When Pt on W's site in amorphous W50Si20N30 (mean over sites) is calculated with r²SCAN (remark: a learned potential made the glass), the electrons lost by Pt according to Bader charge analysis is -0.65 e, the Bader atomic volume of Pt is 18.9 Å³, the on-site magnetic moment of Pt is 0 μ_B and the nearest-neighbour distance from Pt is 2.09 angstrom.
We ran r2SCAN on r2SCAN+rVV10 geometries on a surface Pt atom (bonded to 9 Pt, and to C and Co of the adsorbate; 0.3 Å above the adsorbate-free surface's top heavy atom) beside the adsorbed product of the step CoCp(CO)2 → Co(C5H5)(CO)* + CO* on clean (111) surface of platinum (θ = 0.94 nm⁻²) (remark: not fully relaxed in its magnetic state; the product may have lower forms) and found that its Bader atomic charge q(Pt) in the electronic ground state is -0.02 e and its QTAIM charge of Pt in the presence of the core hole, including the hole's charge is 0.04 e.
When Pt on Mo's site in Mo2C [Pbcn] is calculated with r²SCAN, the QTAIM atomic charge q(Pt) is -0.40 e, the atomic magnetic moment of platinum is 0 μ_B, the Ω_rel is 0.6 Å³ and the d_min(Pt-C) is 2.11 angstrom.
We ran r²SCAN on Pt migration by the vacancy mechanism in Nb2N [P-31m] (on Nb's site, paired with a vacancy of Nb) and found that its QB(Pt, TS) from Bader charge analysis is -1.07 e, its magnetic moment of Pt at the transition state is 0 μ_B, its relaxation volume at the saddle point is 0.1 Å³, its minimum Pt-N distance at the transition state is 2.31 angstrom and its minimum Pt-Nb distance at the transition state is 2.66 angstrom.